Q: What does r²SCAN0 give for layered perovskite Sr2TiO4 (remark: the highest polar mode's)?
A: The νTO(Γ) is 562 cm-1.

Q: What does r²SCAN+rVV10 give for orthorhombic NdGaO3 (remark: the highest polar mode's)?
A: The νTO(Γ) is 610 cm-1.

Q: What does rVV10 give for zinc blende AlN?
A: The νTO(Γ) is 631 cm-1.
In experiments on it, the zone-centre TO phonon is 655 cm⁻¹ (zincblende).

Task: estimate the HSEsol result for beta-Mg2Si.
Answer: νTO(Γ) 286 cm-1
Experimentally, it has a zone-centre TO phonon of 267 cm⁻¹ (fluorite, infrared-active F1u mode).

Task: estimate the PBE result for cubic BAs.
Answer: νTO(Γ) 678 cm-1
Experimentally, it has a zone-centre TO phonon of 695 cm⁻¹ (zinc blende, Raman scattering).

Q: What does r²SCAN0 give for diamond cubic Si (space group Fd-3m)?
A: The νTO(Γ) is 537 cm-1 and the ωLO(Γ) is 537 cm-1.
In the lab, Si (Fd-3m) shows a zone-centre TO phonon of 521 cm⁻¹ (diamond, 298 K, degenerate with LO) and a zone-centre LO phonon of 520 cm⁻¹ (single crystal, wafer substrate, Raman).

Task: estimate the revPBE+D3 result for CdSiP2 (space group I-42d) (remark: the highest polar mode's).
Answer: νTO(Γ) 502 cm-1

Task: estimate the revPBE result for 1T-ZrS2 (space group P-3m1) (remark: it relaxed far from the starting structure; the highest polar mode's).
Answer: νTO(Γ) 321 cm-1